First-principles data

Calculations on Ga<sub>2</sub>MgTe<sub>4</sub> (I-4, tetragonal) with r²SCAN yield a net magnetization of 0.00 μB/atom. Calculations on TiZr<sub>3</sub>O<sub>8</sub> (I-42m, tetragonal) with r²SCAN yield a net magnetization of 0.00 μB/atom. With r2SCANh, we obtain for Ba2Sn2AsP3 (Fmm2) a net magnetization of 0.00 μB/atom. With r2SCAN+rVV10, we obtain for KPb12MoS14 (P1) (remark: the magnetic order is undecided) a net magnetization of 0.11 μB/atom. Calculations on Ti<sub>4</sub>Cd<sub>2</sub>Mg<sub>6</sub>O<sub>7</sub> (P-3m1, trigonal) with r²SCAN yield a net magnetization of 0.00 μB/atom. Calculations on Be<sub>4</sub>MgSrAs<sub>4</sub> (P-3m1, trigonal) with r²SCAN yield a net magnetization of 0.00 μB/atom. With r2SCAN+rVV10, we obtain for RhCd<sub>14</sub>Na<sub>3</sub>Te<sub>16</sub> (C2, monoclinic) a net magnetization of 0.00 μB/atom. With r2SCAN+rVV10, we obtain for Li8HgCd3S8 (Cmm2) a net magnetization of 0.00 μB/atom. Calculations on SnPtSr (P-62m, hexagonal) with PBEsol yield a net magnetization of 0.00 μB/atom. Calculations on Ba<sub>2</sub>K<sub>2</sub>Te<sub>3</sub> (I2<sub>1</sub>3, cubic) with r2SCAN+rVV10 yield a net magnetization of 0.00 μB/atom. Calculations on TiPtY<sub>2</sub>K<sub>2</sub>O<sub>8</sub> (P2<sub>1</sub>, monoclinic) with PBEsol yield a net magnetization of 0.00 μB/atom. With r²SCAN, we obtain for NiAg71Al8 (Pm) a net magnetization of 0.00 μB/atom. With r²SCAN, we obtain for ZnCd<sub>5</sub>O<sub>6</sub> (C2/m, monoclinic) a net magnetization of 0.00 μB/atom. With r²SCAN, we obtain for Au<sub>3</sub>LuO<sub>6</sub> (P-3m1, trigonal) a net magnetization of 0.00 μB/atom. Calculations on TiGeSi<sub>10</sub>N<sub>16</sub> (Pm, monoclinic) with r²SCAN yield a net magnetization of 0.00 μB/atom. Calculations on Ge<sub>9</sub>Se<sub>2</sub> (P-3m1, trigonal) with r2SCAN+rVV10 yield a net magnetization of 0.00 μB/atom. With r²SCAN, we obtain for ThNiN<sub>2</sub> (I4/mcm, tetragonal) a net magnetization of 0.00 μB/atom. Calculations on Re<sub>6</sub>C<sub>2</sub>N (Cmcm, orthorhombic) with r²SCAN yield a net magnetization of 0.00 μB/atom. With r2SCAN+rVV10, we obtain for TiO2(B) (C2/m) a net magnetization of 0.00 μB/atom. Calculations on Na2WO4 (Fd-3m) with r²SCAN yield a net magnetization of 0.00 μB/atom. Calculations on Sn<sub>6</sub>AlBiO<sub>16</sub> (Cm, monoclinic) with r²SCAN yield a net magnetization of 0.00 μB/atom. Calculations on Cr<sub>3</sub>In<sub>2</sub>O<sub>12</sub> (Ia-3d, cubic) with r²SCAN yield a net magnetization of 0.00 μB/atom. Calculations on NbTaO<sub>5</sub> (Cm, monoclinic) with r2SCAN+rVV10 yield a net magnetization of 0.00 μB/atom. Calculations on PtCu<sub>8</sub>Ba<sub>7</sub>Si<sub>16</sub>O<sub>48</sub> (P1, triclinic) with HSE06 (remark: the magnetic order is undecided) yield a net magnetization of 0.03 μB/atom.